crystal  symmetry  system  method  remark  result
tetragonal In₃Sn  I4/mmm, #139  (100) slab, slab thickness = 7.0 Å  r2SCAN meta-GGA  -  mean nearest-neighbour distance 3.269 Å; separation of the film's two opposite outermost atomic planes 4.686 Å; minimum interatomic distance 3.242 Å
orthorhombic MnO₈Sb₂Sn  Cmmm, #65  (010) slab, slab thickness = 10.2 Å  r2SCAN meta-GGA  not the ground state  mean nearest-neighbour distance 2.008 Å; separation of the film's two opposite outermost atomic planes 9.509 Å; minimum interatomic distance 1.945 Å
Fe2Co3  -  (0001) film, about 10 Å thick ({111} on the underlying cubic axes), with Mn for the outermost Fe  GGA-PBEsol  doubtful  mean nearest-neighbour distance 2.382 Å; geometric thickness (center to center of the outermost atoms) 7.802 Å; dNN between a substituted site and the rest of the film 2.364 Å
NbPd2  -  (110) film, about 9 Å thick, with Hf for the outermost Nb  GGA-PBEsol  -  mean nearest-neighbour distance 2.680 Å; geometric thickness (center to center of the outermost atoms) 7.136 Å; dNN between a substituted site and the rest of the film 2.727 Å
monoclinic Se₃Te₃TiZr₂  Cm, #8  nanosheet, 2 layers thick  r²SCAN+D3(BJ)  -  mean nearest-neighbour distance 2.690 Å; geometric thickness (center to center of the outermost atoms) 10.17 Å; mean layer spacing 6.526 Å
monoclinic CrNi₃Pt  C2/m, #12  (100) slab, slab thickness = 6.3 Å  r2SCAN meta-GGA  -  mean nearest-neighbour distance 2.392 Å; separation of the film's two opposite outermost atomic planes 4.795 Å; minimum interatomic distance 2.297 Å
Ca2Ti2SnO8  C2/m  (110) surface, 5.3 Å film  r2SCAN meta-GGA  -  mean nearest-neighbour distance 1.905 Å; separation of the film's two opposite outermost atomic planes 5.065 Å; minimum interatomic distance 1.711 Å
tetragonal Fe₈Ga  I4/mmm, #139  (110) slab, slab thickness = 17.9 Å  r2SCAN meta-GGA  -  mean nearest-neighbour distance 2.467 Å; separation of the film's two opposite outermost atomic planes 16.29 Å; minimum interatomic distance 2.437 Å
La3ZnIn2  P-3m1  (11-20) surface, 8.1 Å film  r2SCAN meta-GGA  -  mean nearest-neighbour distance 3.284 Å; separation of the film's two opposite outermost atomic planes 6.128 Å; minimum interatomic distance 3.146 Å
Y3NiIn5  P-62m  (10-10) surface, 12.8 Å film  r2SCAN meta-GGA  -  mean nearest-neighbour distance 2.853 Å; separation of the film's two opposite outermost atomic planes 11.29 Å; minimum interatomic distance 2.745 Å
CrCu8  I4/mmm  (100) surface, 7.6 Å film  r2SCAN meta-GGA  -  mean nearest-neighbour distance 2.483 Å; separation of the film's two opposite outermost atomic planes 6.213 Å; minimum interatomic distance 2.434 Å
monoclinic ordered Hf₀.₈Zr₀.₂Se₂  C2/m, #12  nanosheet, 2 layers thick  HSE06+D3  -  mean nearest-neighbour distance 2.662 Å; geometric thickness (center to center of the outermost atoms) 9.467 Å; mean layer spacing 6.343 Å
MgPd2Cu  Fm-3m  (110) surface, 8.6 Å film  r2SCAN meta-GGA  -  mean nearest-neighbour distance 2.611 Å; separation of the film's two opposite outermost atomic planes 6.843 Å; minimum interatomic distance 2.598 Å
Zr3Rh2AuAl3  P-62m  (10-10) surface, 6.3 Å film  r2SCAN meta-GGA  -  mean nearest-neighbour distance 2.641 Å; separation of the film's two opposite outermost atomic planes 4.761 Å; minimum interatomic distance 2.566 Å
cubic AlY₂Zn  Fm3̄m, #225  (110) slab, slab thickness = 10.0 Å  r2SCAN meta-GGA  -  mean nearest-neighbour distance 3.066 Å; separation of the film's two opposite outermost atomic planes 7.734 Å; minimum interatomic distance 3.035 Å
rhombohedral AgRu  R3̄m, #166  (112̄0) slab, slab thickness = 8.1 Å  r2SCAN meta-GGA  -  mean nearest-neighbour distance 2.593 Å; separation of the film's two opposite outermost atomic planes 7.146 Å; minimum interatomic distance 2.425 Å